First-principles data

compound, system, method, remark, result
acac ligand transfer from adsorbed Ru(acac)2 to the Ru(10-15) surface leaving adsorbed Ru(acac), acac: acetylacetonate, RPBE//rev-vdW-DF2, this method puts whole depositions too far uphill, reaction energy (each species adsorbed separately) -0.72 eV
reaction Ni(CH2CHCH2)(Cp)* + H* → Ni(Cp)* + CH3CHCH2* on Al/Ni-terminated NiAl(110), -, r2SCAN+rVV10//rev-vdW-DF2, this method puts whole depositions too far uphill, reaction energy (each species adsorbed separately) -1.56 eV
hydrogenated amorphous silicon carbide (SiC:H) with 42% H (modelled as Si40C44H60), "reaction Si-CH3 + H2O → Si-OH + CH4 of one molecule with one Si-CH3 bond, at one 1.88 Å bond picked as typical, with the attacked Si bonded to 1 H and 3 C, and the leaving C to 3 H and 1 Si at angles of 109°, 111° and 115° to the bond", r2SCAN on r2SCAN+rVV10 geometries, the same calculation in r2SCAN+rVV10 missed its lab check on reaction energies; the glass is a bond-switching model, "reaction energy (from the free gas and the empty glass, with the by-product removed to the gas, negative if favourable) -1.42 eV"
the reaction SiF2I2* → SiF2I* + I* on Si-terminated IrSi(011) (axes b < a < c), -, r2SCAN+rVV10//rev-vdW-DF2, not checked against measurements, reaction energy (each species adsorbed separately) -2.12 eV
Si(111) covered by 1 ML F (one per top Si atom), "etch step (*Si)2SiF2 + F2(g) → (*Si)SiF3 + *SiF (F2 breaking the Si-Si back bond; once the site has reacted with 1 F2), periodic surface cell, 1.15 nm² in area", rev-vdW-DF2//r2SCAN+rVV10, "not checked against measurements; a ligand bridges two atoms, which the equation doesn't show; an adsorbed atom starts beneath the surface; other bonds change too", reaction energy (from the separated reactants to the product) -6.02 eV
"OH-terminated α-cristobalite SiO2(101), 4.9 single SiOH/nm²", "reaction O-Hf(C5H5)(NMe2)2* + O3 → O-Hf(NMe2)2(C5H5O3)* (oxidant's insertion; following O-H* + HfCp(NMe2)3 → O-Hf(C5H5)(NMe2)2* + HNMe2; the grafted Hf is bonded to one O of the surface), slab model with a 1.63 nm² lateral cell", HSE06-D3(BJ)//r2SCAN+rVV10, not checked against measurements, "reaction energy (from the separated reactants to the product) -0.82 eV; reaction energy (from the separated reactants to the product, at the best site found) -1.16 eV"
amorphous HfO2 with 6.7×10¹⁴ OH/cm², "reaction O-H* + MoO2Cl2 → O-MoO2Cl* + HCl, 1.19 nm² of surface per supercell", optB88-vdW//r2SCAN+rVV10, not checked against measurements; one patch of a glass that a learned potential made, reaction energy (from the separated reactants to the adsorbed products) -1.07 eV; reaction energy (from the separated reactants to the separated products) -0.72 eV; desorption energy of the gaseous product 0.35 eV
amorphous Si3N4 surface with 4.3 NH2 nm⁻² and 4.3 NH nm⁻², "reaction PhSH → SPh* + H* (by S-H scission, opening one of the surface's Si-N bonds; PhSH = benzenethiol), 1.16 nm² of surface per supercell", ωB97M-V//r2SCAN+rVV10, not checked against measurements; its edge-sharing tetrahedra may be unusually reactive; one patch of a glass that a learned potential made; the slab has a lower form, "reaction energy (from the separated reactants to the adsorbed products, with the surface annealed) -0.72 eV"
the reaction MoH* + H* → Mo* + H2* on Si-terminated tetragonal MoSi2(112), -, r2SCAN+rVV10//rev-vdW-DF2, this method puts whole depositions too far uphill, reaction energy (each species adsorbed separately) 1.12 eV
WH2(a) → WH(a) + H(a) on the W(110) facet, -, r2SCAN+rVV10//rev-vdW-DF2, this method puts whole depositions too far uphill, reaction energy (each species adsorbed separately) 0.23 eV
BH3* + F* → BH2* + HF* on Mo(321), -, optB88-vdW//rev-vdW-DF2, not checked against measurements, reaction energy (each species adsorbed separately) 1.55 eV
hydrogenated amorphous silicon carbonitride (SiCN:H) with 39% H (modelled as Si36N22C28H54), "reaction Si-C + HBr → Si-Br + H-C of one molecule with one Si-C bond, at one 1.87 Å bond picked as typical, with the attacked Si bonded to 1 N and 3 C, and the leaving C to 2 H and 2 Si at angles of 105°, 113° and 117° to the bond", r2SCAN+rVV10, this method missed its lab check on reaction energies; the glass is a bond-switching model, "reaction energy (from the free gas and the empty glass, negative if favourable) 0.33 eV"
H2O2* → 2 OH* on Ni(111), -, optB88-vdW//rev-vdW-DF2, not checked against measurements, reaction energy (each species adsorbed separately) -3.63 eV
SiHN(CH3)2(ads) → SiN(CH3)2(ads) + H(ads) on CoSi(100) with mixed Co/Si termination, -, RPBE//rev-vdW-DF2, not checked against measurements, reaction energy (each species adsorbed separately) 0.31 eV
reaction CHC* → CH* + C* on Al/Sc-terminated Al3Sc(111) precovered with 13.8 Al per nm², slab area 1.16 × 10⁻¹⁴ cm² per cell, RPBE//rev-vdW-DF2, not checked against measurements, reaction energy (each species adsorbed separately) -0.76 eV
CH3CH2CH3(ads) → CH3CH2CH2(ads) + H(ads) on RhAl(110) with mixed Al/Rh termination, -, optB88-vdW//rev-vdW-DF2, not checked against measurements, reaction energy (each species adsorbed separately) 0.39 eV